DFT results

amorphous SiO2 with 4.1 Si-CH3 per nm², etch step (*O)2Si(CH3)2 + H2O(g) → (*O)Si(CH3)2(OH) + *OH (H2O breaking the Si-O back bond), at the Si that starts bonded to O at 1.64, O at 1.65, C at 1.84 and C at 1.85 Å, whose 1.64 Å bond breaks, 1.45 nm² cell by r2SCAN+rVV10 (remark: may include the release of crowding strain; one patch of a glass that a learned potential made; one site of one small amorphous model; charges from the smooth valence density) => summed Bader partial charge of the atoms supplied by the gas (after reaction, before product desorption) -0.12 e